Simulation summary

| compound | symmetry | method | remark | ΔHf [eV atom⁻¹] |
|---|---|---|---|---|
| AlBNAs | P-6m2 | LDA | - | -0.28 |
| ordered Hf0.5Zr0.5N | P4/mmm | r2SCAN | doubtful: it includes the strain energy of another functional's geometry | -1.98 |
| MoCo | Pm-3m | RPBE | - | 0.25 |
| Li4AgCl5 | Immm | PBE | - | -1.55 |
| B3As2Sb | Cm | PBE | - | 0.16 |
| In3AlO6 | R3 | revTPSS | doubtful: it includes the strain energy of another functional's geometry | -1.92 |
| TaWO4 | Cmmm | PBEsol | - | -2.29 |
| CoFe | R-3m | LDA | doubtful: it includes the strain energy of another functional's geometry | 0.11 |
| PbSn4Se5 | I4/mmm | PET-OMAD-S (machine-learned potential) | - | -0.46 |
| Si2Ge | P63/mmc | PBEsol | - | 0.43 |
| Pb3HfSnO7 | I4mm | PBEsol | - | -1.88 |
| ordered Hg0.5Zn0.5S | P-6m2 | MACE-MPA-0 (machine-learned potential) | - | -0.26 |
| MgCd2ZnO4 | P3m1 | PBEsol | - | -1.51 |
| PtCu3Sn4 | P2/m | LDA | - | -0.12 |
| SnPb5C4Ge2 | P3m1 | PET-MAD-S 1.6 (machine-learned potential) | - | 1.04 |
| Au2V3S6Te | P-62m | r2SCAN | - | -0.78 |